Computed values

Task: estimate the transition-state theory on HSE06-D3(BJ)//r2SCAN+rVV10 result for the etch step (*Si)SiF3 + HF(g) + HF(g) → *SiH + HF(g) + SiF4(g) (HF breaking the last Si-Si back bond, with a second HF as the proton's relay; once the site has reacted with 2 HF) on Si(111) with one H bonded to every outermost Si atom (surface area of 1.15 nm² per cell) (remark: r2SCAN+rVV10 missed its lab check on barriers).
Answer: log10 of the surface reaction rate constant in s⁻¹ at 25 °C, from the adsorbed state -17.9, log10 of the surface reaction rate constant in s⁻¹ at 250 °C, from the adsorbed state -5.1 and log10 of the surface reaction rate constant in s⁻¹ at 600 °C, from the adsorbed state 1.7